Within RPA@PBEsol//r2SCAN+rVV10, atomic O adsorbed on bare Pt(111) (coverage 0.94 per nm²) is found to have an Ead (negative values indicate attraction to the surface) of -3.55 eV.
Within HISS, oxygen vacancy with incorporated nitrogen near the interface between amorphous Al2O3 and the amorphous In3GaZn2O8 beneath it (depth in a-In3GaZn2O8 = 0.4 Å, relative to interface 1) (remark: one site in one model; shallow levels aren't counted; the passivant doesn't stay bonded at the defect) is found to have an energetically favored charge state with the Fermi level at the top of the valence band of amorphous In3GaZn2O8 of 2 e and a stable charge state with the Fermi level at the conduction band minimum of a-In3GaZn2O8 of -1 e.